{"compound": "anti-ThCr2Si2-type La2BiO2", "system": "ε_biax = -1.6% in the (001) plane", "method": "HSE06", "density of states within about 0.2 eV of the Fermi energy [states/eV per atom]": 0.119, "E_strain [meV atom⁻¹]": 5.517, "mean in-plane stress (negative in compression) [GPa]": -2.404}
{"compound": "BaFeRhP2", "space_group": "I-4m2", "system": "+0.5% uniaxial strain along [001]", "method": "PBEsol", "density of states within about 0.2 eV of the Fermi energy [states/eV per atom]": 0.444, "E_strain [meV atom⁻¹]": 0.156, "σ (uniaxial, tension positive) [GPa]": 0.522}
{"compound": "orthorhombic Y2RhGe", "space_group": "#38", "method": "r2SCAN+rVV10", "density of states within about 0.2 eV of the Fermi energy [states/eV per atom]": 0.656, "average Fermi velocity [10⁵ m/s]": 3.322}
{"compound": "hexagonal WCu2", "space_group": "#191", "method": "PBEsol", "density of states within about 0.2 eV of the Fermi energy [states/eV per atom]": 0.891, "average Fermi velocity [10⁵ m/s]": 2.727, "Drude plasma energy ħω_p averaged over directions [eV]": 4.633, "Drude ħω_p (ab-plane component) [eV]": 3.877, "ωp ∥ c [eV]": 5.859, "orientation-averaged ρλ product [10⁻¹⁶ Ω m²]": 9.357}
{"compound": "tetragonal ordered Sn0.25Ge0.75", "space_group": "#115", "system": "ε_biax = +0.5% in the (001) plane", "method": "PBEsol", "density of states within about 0.2 eV of the Fermi energy [states/eV per atom]": 0.063, "E_strain [meV atom⁻¹]": 0.348, "mean in-plane stress (negative in compression) [GPa]": 0.483}
{"compound": "Ti3WAl4", "space_group": "C2/m", "method": "PBEsol", "density of states within about 0.2 eV of the Fermi energy [states/eV per atom]": 0.729, "Voigt–Reuss–Hill shear modulus [GPa]": 64.87, "Young's modulus (Voigt–Reuss–Hill average) [GPa]": 168.6, "Voigt-Reuss-Hill Poisson ratio ν_VRH": 0.300, "polycrystalline longitudinal elastic wave velocity vl [km s⁻¹]": 6.228, "shear sound speed (polycrystalline) [km s⁻¹]": 3.330}
{"compound": "TiNbIr6", "space_group": "P4/mmm", "method": "r2SCAN", "density of states within about 0.2 eV of the Fermi energy [states/eV per atom]": 0.473}
{"compound": "trigonal ordered In0.5Al1.5NP", "space_group": "#156", "method": "LDA (VWN)", "density of states within about 0.2 eV of the Fermi energy [states/eV per atom]": 0.090}
{"compound": "tetragonal NbRu3", "space_group": "#139", "method": "r2SCAN+SOC", "density of states within about 0.2 eV of the Fermi energy [states/eV per atom]": 1.002, "average Fermi velocity [10⁵ m/s]": 4.802, "energy relative to the P63/mmc phase [meV atom⁻¹]": 51.30}
{"compound": "InLaYAl", "space_group": "F-43m", "method": "LDA", "density of states within about 0.2 eV of the Fermi energy [states/eV per atom]": 0.456, "average Fermi velocity [10⁵ m/s]": 4.283}
{"compound": "trigonal HfTaGaC", "space_group": "#164", "system": "+1% biaxial strain parallel to (11-20), zero out-of-plane strain", "method": "OFR2", "density of states within about 0.2 eV of the Fermi energy [states/eV per atom]": 0.290}
{"compound": "rhombohedral Y2In2S", "space_group": "#166", "system": "ε_biax = +1% in the (0001) plane", "method": "HSE12s+SOC", "density of states within about 0.2 eV of the Fermi energy [states/eV per atom]": 0.507, "E_strain [meV atom⁻¹]": 1.432, "mean in-plane stress (negative in compression) [GPa]": 0.862}